Calculated properties

When substitutional Al_Hf defect at the (110) 180° domain wall of Pca2_1 Hf$_{0.5}$Zr$_{0.5}$O$_2$ (with the tetragonal pattern reversed and the polar layers in register, cations ordered in planes that alternate along c, charge -1, defect at (0.5, 0.5, 0) of the non-polar parent's cell, one defect per 74 Å² of wall, wall moving with oxygen crossing the cation plane) is calculated with r²SCAN on r²SCAN+rVV10 geometries (remark: not checked against measurements; depends on the cell's width), the intrinsic domain-wall motion barrier (no defect) for the same wall area is 0.262 eV.
We ran r²SCAN+rVV10 on an O vacancy at the 180° domain wall on (010) in polar orthorhombic (Pca2₁) Hf$_{0.5}$Zr$_{0.5}$O$_2$ (with the tetragonal pattern reversed and the polar layers in register, which is locally Pbca, cations ordered in planes that alternate along c, at +1% biaxial strain across the polar axis, charge +2, defect at (0.25, 0.75, 0.25) of the non-polar parent's cell, 3-fold O site, one defect per 53 Å² of wall, wall moving with oxygen crossing the cation plane) (remark: not checked against measurements) and found that its intrinsic domain-wall motion barrier (no defect) for the same wall area is 0.780 eV.
We ran HSE06 on r²SCAN+rVV10 geometries on substitutional La_Hf defect at the (010) 180° domain wall of Pca2_1 HfO$_2$ (tetragonal mode in phase across the wall, in-register polar layers, -1 charge state, defect position (0, 0, 0) in nonpolar parent cell units, one defect every 53 Å² of wall, non-crossing wall motion (O within its cation tetrahedron)) (remark: not checked against measurements) and found that its intrinsic domain-wall motion barrier (no defect) for the same wall area is 0.254 eV.
We ran PBEsol on r²SCAN+rVV10 geometries on Ge dopant on the Al sublattice at the (10$\bar{1}$0)-plane 180° domain wall in wurtzite AlN (zigzag-type IDB*, defect charge state +1, defect coverage of one per 93 Å² of wall, planar wall displacement) (remark: not checked against measurements) and found that its intrinsic domain-wall motion barrier (no defect) for the same wall area is 2.868 eV.
When an Y_Hf–V_O pair at the 180° domain wall lying in the (100) plane of the polar o-phase (Pca2₁) of HfO$_2$ (no sign change of the tetragonal X$_2$⁻ mode, polar layers in register, net charge +1, defect at fractional positions (0, 0, 0) and (0.25, -0.25, 0.25) of the nonpolar parent, O site with CN = 3, wall area 51 Å² per defect, wall migration by the shift-inside path (O stays in its cation tetrahedron)) is calculated with r²SCAN+rVV10 (remark: not checked against measurements; depends on the cell's width), the intrinsic domain-wall motion barrier (no defect) for the same wall area is 0.308 eV.
When Si in place of Al at the 180° domain wall on (10-10) in wurtzite AlN (the zigzag inversion boundary IDB*, charge +1, one defect per 185 Å² of wall, wall moving held flat) is calculated with LDA on r²SCAN+rVV10 geometries (remark: not checked against measurements), the intrinsic domain-wall motion barrier (no defect) for the same wall area is 5.791 eV.
When Ga dopant on the Zn sublattice at the (21$\bar{3}$0)-plane 180° domain wall in wurtzite ZnO (an IDB* broken by a kink at every 2.5 cells, which steps forward by shifting these kinks along, carrying one defect of charge +1 on every 89 Å² of wall) is calculated with r²SCAN+rVV10 (remark: not checked against measurements), the intrinsic domain-wall motion barrier (no defect) for the same wall area is 0.491 eV.
We ran PBEsol on r²SCAN+rVV10 geometries on La in place of Hf paired with a vacancy of O at the 180° domain wall on (100) in polar orthorhombic (Pca21) Hf0.5Zr0.5O2 (with the tetragonal pattern reversed and the polar layers in register, cations ordered in planes that alternate along c, charge +1, defect at (0, 0, 0) and (0.25, -0.25, 0.25) of the non-polar parent's cell, 3-fold O site, one defect per 51 Å² of wall, wall moving with oxygen crossing the cation plane) (remark: not checked against measurements) and found that its intrinsic domain-wall motion barrier (no defect) for the same wall area is 0.116 eV.
We ran LDA on r²SCAN+rVV10 geometries on an La_Zr–V_O pair at the 180° domain wall lying in the (010) plane of the polar o-phase (Pca2₁) of ZrO$_2$ (tetragonal distortion in antiphase across a Pbca-like boundary, polar layers not offset, net charge +1, pair at nonpolar parent coordinates (0, 0, 0) and (-0.25, -0.25, -0.25), O site of coordination number 3, 54 Å² of boundary per pair, boundary motion with O traversing the cation plane) (remark: not checked against measurements) and found that its intrinsic domain-wall motion barrier (no defect) for the same wall area is 0.690 eV.
We ran LDA on r²SCAN+rVV10 geometries on Zr dopant on the Al sublattice at the (10$\bar{1}$0)-plane 180° domain wall in wurtzite AlN (zigzag-type IDB*, defect charge state +1, defect coverage of one per 93 Å² of wall, planar wall displacement) (remark: not checked against measurements) and found that its intrinsic domain-wall motion barrier (no defect) for the same wall area is 2.976 eV.
We ran r²SCAN+rVV10 on substitutional Si_Hf defect at the (010) 180° domain wall of Pca2_1 HfO$_2$ (with the tetragonal pattern reversed and the polar layers in register, which is locally Pbca, at +1% biaxial strain across the polar axis, charge 0, defect at (0, 0, 0) of the non-polar parent's cell, one defect per 53 Å² of wall, wall moving with oxygen crossing the cation plane) (remark: not checked against measurements) and found that its intrinsic domain-wall motion barrier (no defect) for the same wall area is 0.860 eV.
When substitutional Al_Hf defect at the (100) 180° domain wall of Pca2_1 HfO$_2$ (tetragonal mode in phase across the wall, in-register polar layers, -1 charge state, defect position (0.5, 0, 0.5) in nonpolar parent cell units, one defect every 51 Å² of wall, non-crossing wall motion (O within its cation tetrahedron)) is calculated with r²SCAN+rVV10 (remark: not checked against measurements; depends on the cell's width), the intrinsic domain-wall motion barrier (no defect) for the same wall area is 0.308 eV.
When an Y_Hf–V_O pair at the 180° domain wall lying in the (100) plane of the polar o-phase (Pca2₁) of Hf$_{0.5}$Zr$_{0.5}$O$_2$ (with the tetragonal pattern reversed and the polar layers in register, cations ordered in planes that alternate along c, charge +1, defect at (0, 0, 0) and (0.25, -0.25, -0.25) of the non-polar parent's cell, 3-fold O site, one defect per 51 Å² of wall, wall moving with oxygen crossing the cation plane) is calculated with LDA on r²SCAN+rVV10 geometries (remark: not checked against measurements), the intrinsic domain-wall motion barrier (no defect) for the same wall area is 0.138 eV.
We ran HSE06 on r²SCAN+rVV10 geometries on a vacancy of O at the 180° domain wall on (100) in polar orthorhombic (Pca21) ZrO2 (with the tetragonal pattern kept and the polar layers in register, charge 0, defect at (0.25, 0.75, 0.25) of the non-polar parent's cell, 3-fold O site, one defect per 51 Å² of wall, wall moving with oxygen staying in its cation tetrahedron) (remark: not checked against measurements; depends on the cell's width) and found that its intrinsic domain-wall motion barrier (no defect) for the same wall area is 0.210 eV.
We ran LDA on r²SCAN+rVV10 geometries on N in place of O at the head-to-tail 90° domain wall on (011) in polar orthorhombic (Pca21) HfO2 (a twin that exchanges b and c, by the operation (a,c,b), charge -1, defect at (0.25, 0.75, 0.25) of the non-polar parent's cell, O site 3-fold in one domain and 4-fold in the other, one defect per 74 Å² of wall, wall moving with oxygen staying in its cation tetrahedron) (remark: not checked against measurements) and found that its intrinsic domain-wall motion barrier (no defect) for the same wall area is 0.088 eV.